Computed values

Ti2Ge in P-62m, #189 was studied in phonons alone in r²SCAN, at 300 K, where its electronic mean free path ℓ at T = 300 K calculated with r²SCAN equals 6.8 nm.